Computed values

compound & space group & method & remark & result \\
\hline
orthorhombic C1 N2 V3 & Immm & PBEsol & doubtful & Drude ħω_p (rms average over x, y and z) 6.151 eV; directionally averaged resistivity–mean free path product 5.823 10⁻¹⁶ Ω m² \\
cubic Cu2 Sr1 & Fd-3m & r2SCAN & doubtful & Drude ħω_p (rms average over x, y and z) 2.778 eV \\